[r2SCAN+rVV10] clean Ge(100)-p(2×2) with buckled dimers, surface Ge atom (bonded to 3 Ge, and to B of the adsorbate; 0.4 Å below the adsorbate-free surface's top heavy atom) beside reacted BCl3 (split into BCl2 (on Ge) and Cl (on Ge)), coverage 0.78 per nm² (remark: other products may be lower): minimum bond distance r_min(Ge–Ge) = 2.45 Å, maximum Ge–Ge bond length = 2.52 Å, germanium–boron bond distance to the adsorbate = 2.05 Å